| compound | space group | case | theory | remark | result | lab value |
|---|---|---|---|---|---|---|
| cubic AlSb (110) surface | - | 8.8 Å film | rVV10 | - | electron affinity (EA) 4.04 eV | electron affinity = 3.65 eV (single crystal, (110) face, photoelectric threshold minus gap) |
| PbSn | R-3m | In substituting for Pb, 1 in 16 | PBEsol | doubtful | lattice constant c 16.68 Å | - |